According to r²SCAN+rVV10 on rescaled rev-vdW-DF2 geometries, P in place of one Rh atom in the top plane of the Rh(111) surface (remark: the same calculation in rev-vdW-DF2 missed its lab check on pure metals; the slab may have a lower magnetic state) has a ΔE for host + PH3(g) → host with P in place of one Rh + 3/2 H2(g) + Rh(s) of -1.65 eV and an E_seg (vs. equivalent site 4.3 Å deep, negative when this site is preferred) of -1.41 eV.

At the ωB97M-V//ωB97X-D3(BJ) level, the gas-phase dissociation Sc(SiMe3)Cl2⁺ (rearranged) → Sc(SiMe3)Cl + Cl⁺ (remark: not checked against measurements) shows a dissociation energy at 0 K of 10.88 eV.